cubic TaMnFeGe (F4̄3m) by r2SCAN meta-GGA => square root of the per-axis mean-square displacement (MSD) of Ta at 0 K 0.026 Å, square root of the per-axis mean-square displacement (MSD) of Mn at 0 K 0.035 Å, square root of the per-axis mean-square displacement (MSD) of Fe at 0 K 0.036 Å, square root of the per-axis mean-square displacement (MSD) of Ge at 0 K 0.035 Å